Computed values

When the recoil ejection of Mo from the surface of clean Mo(110) surface after addition of 1.2 F/nm² (kick along the outward normal to the Mo atom, which has 10 Mo-Mo and 1 Mo-F bonds to the surface and lies 1.48 Å below the highest atom, 0.84 nm² cell at 0 K, one trajectory after a recoil of 8.21 eV) is calculated with r2SCAN molecular dynamics, the peak restoring force on Mo is 3.90 eV/Å, the Mo height change z − z_0 at the peak restoring force is 0.75 Å, the off-normal flight angle at the point of Mo escape is 36 °, the surface-parallel component of the Mo kinetic energy at escape is 0.19 eV, the slab kinetic energy as the Mo atom clears the surface is 0.48 eV and the largest substrate-atom displacement u_max at the instant the emitted Mo gets clear is 0.22 Å.